Simulation summary

Within r2SCAN+rVV10, MgIn2Se4 (P-42m) is found to have a ρ of 4.81 g/cm³, a decomposition energy ΔEd (compound minus competing phases) of 13 meV atom⁻¹ and an atomization energy per atom of 3.46 eV/atom.
Within r2SCAN+D4, C5H8N2BrCl (Cmcm) is found to have a ρ of 1.79 g/cm³.
Li3CuI4 (P-43m) was studied in r2SCAN, where its ρ equals 3.92 g/cm³, its decomposition energy ΔEd (compound minus competing phases) equals 18 meV atom⁻¹ and its atomization energy per atom equals 2.79 eV/atom.
BaSrO2 (P-6m2) was studied in r2SCAN, where its ρ equals 5.71 g/cm³, its decomposition energy ΔEd (compound minus competing phases) equals 73 meV atom⁻¹ and its atomization energy per atom equals 5.16 eV/atom.
CuSiO3 (Pmma) was studied in r2SCAN+D4, where its ρ equals 4.11 g/cm³.
Within r2SCAN+D4, LuY2O3Cl3 (Pmmn) is found to have a ρ of 5.17 g/cm³ and a decomposition energy ΔEd (compound minus competing phases) of 45 meV atom⁻¹.
Tl4CdTe3 (I4/mcm) was studied in r2SCAN+rVV10, where its ρ equals 8.95 g/cm³, its atomization energy per atom equals 2.62 eV/atom and its electronic DOS g(EF) equals 0.05 per eV per atom.
Rb2SiBr6 (Fm-3m) was studied in r2SCAN+rVV10, where its ρ equals 4.13 g/cm³, its decomposition energy ΔEd (compound minus competing phases) equals 26 meV atom⁻¹ and its atomization energy per atom equals 3.06 eV/atom.
LiLaMg2 (Fm-3m) was studied in r2SCAN, where its ρ equals 3.03 g/cm³, its decomposition energy ΔEd (compound minus competing phases) equals 88 meV atom⁻¹, its atomization energy per atom equals 2.26 eV/atom and its electronic DOS g(EF) equals 0.44 per eV per atom.
Cs3PdPb5Te (P2_1/m) was studied in r2SCAN+rVV10, where its ρ equals 6.78 g/cm³, its decomposition energy ΔEd (compound minus competing phases) equals 21 meV atom⁻¹, its atomization energy per atom equals 3.00 eV/atom and its electronic DOS g(EF) equals 0.20 per eV per atom.
KInSe2 (I4/mcm) was studied in r2SCAN+rVV10, where its ρ equals 4.65 g/cm³, its decomposition energy ΔEd (compound minus competing phases) equals -86 meV atom⁻¹ and its atomization energy per atom equals 3.35 eV/atom.
LaPO4 (Cmcm) was studied in r2SCAN, where its ρ equals 4.62 g/cm³ and its atomization energy per atom equals 6.39 eV/atom. When LaPO4 (monazite, P21/c) is measured, the density is 5.08 g/cm³ (calculated from cell).